Simulation summary

Task: estimate the r2SCAN+rVV10 result for Bi3SiS6 (space group Cmc21, orthorhombic).
Answer: density 5.70 g/cm³